- wurtzite-structure SrO with 1 of its Sr atoms replaced by Be, 16 formula units per cell, at zero stress: r2SCAN+rVV10 (remark: not checked against measurements; the wurtzite cell's phonons weren't tested) ΔE vs. the rock-salt structure 196.7 meV per formula unit
- wurtzite CaO with 1 Zn for Ca in 16 formula units, stress-free: DFT-PBEsol (remark: not checked against measurements; the wurtzite cell's phonons weren't tested) ΔE vs. the rock-salt structure 157.7 meV per formula unit